compound	symmetry	system	method	result
Ba2O(SeO4)	P21/c	(100) surface	r²SCAN+rVV10	ionization energy (IE) calculated with a semilocal XC functional 4.20 eV; CBM depth below vacuum (semi-local functional) 1.95 eV
Ga4CdSb4Se(11-4) slab	Cm	-	r²SCAN+rVV10	ionization energy (IE) calculated with a semilocal XC functional 4.80 eV; CBM depth below vacuum (semi-local functional) 4.29 eV
Bi2SrO6(10-11) slab	P-31m	-	r²SCAN+rVV10	ionization energy (IE) calculated with a semilocal XC functional 7.65 eV; CBM depth below vacuum (semi-local functional) 5.88 eV
GaScO3(100) slab	C2/m	-	DFT-r2SCAN	ionization energy (IE) calculated with a semilocal XC functional 6.65 eV; CBM depth below vacuum (semi-local functional) 2.47 eV
wurtz-kesterite SnZnLi2S4(010) slab	-	atoms: as cut	r²SCAN+rVV10	ionization energy (IE) calculated with a semilocal XC functional 5.99 eV; CBM depth below vacuum (semi-local functional) 3.28 eV
Mg2HgCdSe4	I-4	(110) surface	r²SCAN+rVV10	ionization energy (IE) calculated with a semilocal XC functional 6.20 eV; CBM depth below vacuum (semi-local functional) 4.59 eV
Gd2Zr2O7	Fd-3m	(110) surface, atoms: as cut, against: CdTe	r²SCAN+rVV10	ionization energy (IE) calculated with a semilocal XC functional 5.71 eV; CBM depth below vacuum (semi-local functional) 2.24 eV
Ga2MoO6	Pbcn	(010) surface	r²SCAN+rVV10	ionization energy (IE) calculated with a semilocal XC functional 6.58 eV; CBM depth below vacuum (semi-local functional) 4.44 eV
Ti3Ca2O8(100) slab	C2/m	against: water	r²SCAN+rVV10	ionization energy (IE) calculated with a semilocal XC functional 3.81 eV; CBM depth below vacuum (semi-local functional) 0.58 eV
YInSe3	Cmc21	(010) surface	r²SCAN+rVV10	ionization energy (IE) calculated with a semilocal XC functional 6.31 eV; CBM depth below vacuum (semi-local functional) 4.59 eV
Ga2MgSiN4(110) slab	Pmn2_1	atoms: as cut, against: InP	r²SCAN+rVV10	ionization energy (IE) calculated with a semilocal XC functional 5.38 eV; CBM depth below vacuum (semi-local functional) 1.96 eV; electron injection barrier from InP (non-hybrid DFT) 2.36 eV; hole barrier ΔEv from InP with a semi-local functional 0.00 eV; minimum band offset relative to InP (semilocal DFT) 0.00 eV
ordered CdTe0.25S0.75(110) slab	P-43m	atoms: as cut	r²SCAN+rVV10	ionization energy (IE) calculated with a semilocal XC functional 5.32 eV; CBM depth below vacuum (semi-local functional) 4.22 eV
PON	I212121	(011) surface, atoms: as cut	DFT-r2SCAN	ionization energy (IE) calculated with a semilocal XC functional 7.93 eV; CBM depth below vacuum (semi-local functional) 2.12 eV
Hg2Sb3Cl(110) slab	C2/c	atoms: as cut	r²SCAN+rVV10	ionization energy (IE) calculated with a semilocal XC functional 4.96 eV; CBM depth below vacuum (semi-local functional) 4.17 eV
CdAs2 (cadmium diarsenide)	I4_122	(100) surface plane	r²SCAN+rVV10	ionization energy (IE) calculated with a semilocal XC functional 5.35 eV; CBM depth below vacuum (semi-local functional) 4.73 eV
Al3Ba3N5(001) slab	P-1	-	r²SCAN+rVV10	ionization energy (IE) calculated with a semilocal XC functional 3.51 eV; CBM depth below vacuum (semi-local functional) 1.44 eV